- scheelite-type VYO₄: PET-OMat-S (machine-learned potential) relative total energy (I41/amd phase taken as zero) 37.33 meV/atom